Calculated properties

Formula	Space group	System	Functional	Remark	Result
cubic barium zirconate	Pm-3m	ε_[111] = +1%, uniaxial	GGA-PBEsol	-	energy relative to the unstrained cell 0.996 meV/atom; uniaxial stress, positive in tension 2.178 GPa
MnVN2Br2	P-6m2	(0001)-plane biaxial strain: -0.75%	r²SCAN	-	net moment 0.97 μB per atom
Sr2PbSnF8	P4mm	-	PBE+D3(BJ)	-	hole mass (harmonic mean over directions) 2.250 m_e
W3MoS6Se2	Imm2	(010)-plane biaxial strain: -2%	PBE+D3(BJ)	-	calculated smallest direct gap 1.098 eV
NaPb3	P4/mmm	(110)-plane biaxial strain: -2.25%	r²SCAN	-	strain normal to the (110) plane 3.111 %
MgCdNF	P3m1	3 GPa	GGA-PBE	-	calculated band gap 0.00 eV
Si5C3	P-43m	+1.5% biaxial strain in the (001) plane	PET-OMat-S (machine-learned potential)	-	energy relative to the unstrained cell 5.540 meV/atom; mean in-plane stress, positive in tension 4.528 GPa
ordered InP0.5As0.5	P3m1	-	GGA-PBE	-	energy of formation -0.22 eV per atom
SrCu2O3	Cmmm	3 GPa	GGA-PBEsol	-	volume 12.6 Å³ per atom
β-Sn3N4	P63/m	-1% uniaxial strain along [0001]	GGA-PBEsol	-	volume 16.5 Å³ per atom
FeGa2Te4	P-42m	+2% biaxial strain in the (001) plane	PW91	-	density of states within about 0.4 eV of the Fermi level 0.380 states/eV per atom; largest spin moment on one atom 2.947 μB
TiMo2S4Se2	-	sheet	r²SCAN	doubtful	work function 5.90 eV